Computed values

Crystal; Space group; Case; measured; Functional; Remark; Result
elemental silicon-I; -; As(Si) center, substituted fraction x = 1/54; undoped Si (adamantine, Fd-3m): band gap = 1.12 eV (300 K); SCC-DFTB (tight binding); -; "calculated largest Eg near the Fermi energy 1.033 eV; calculated HOMO-LUMO gap 0.000 eV"
PtCuGaAs; P3m1, #156; -; -; DFT (PBEsol); -; E_form -0.27 eV/atom
ditantalum silicide (Ta2Si); Ibam, #72; Ga(Si) center, -1% biaxial strain in the (100) plane, 1/8 doping; -; DFT-LDA; -; "lattice parameter a 6.032 Å; unit cell dimension b 6.172 Å; cell parameter along the c axis 4.959 Å; mean distance between the dopant and its 10 nearest neighbours 2.596 Å; relative change in mean atomic volume 0.321 %"
ordered Sn0.5Ge0.5; P3m1, #156; -; -; r2SCAN+rVV10; -; density of states within about 0.4 eV of the Fermi energy 0.118 states/eV per atom
ordered Ge0.125Si0.875; R3m, #160; biaxial ε∥ = +1% in (0001) ∥ {111}_cubic; -; DFT (r2SCAN); -; "calculated largest Eg near the Fermi energy 0.654 eV; calculated HOMO-LUMO gap 0.654 eV"
nickeline (NiAs); P63/mmc; (10-10) surface, 9.5 Å film; -; r2SCAN+rVV10; -; density of states within about 0.2 eV of the Fermi energy 0.671 states/eV per atom
Bi3Se4; R-3m; sheet, 1 layer; -; PET-MAD-S 1.6 (machine-learned potential); doubtful: it includes the strain energy of another functional's geometry; E_form -0.33 eV/atom
Fe5Co2; C2/m; (110) surface, 7.7 Å film; -; DFT (PBEsol); -; maximum site-projected spin moment 2.741 μ_B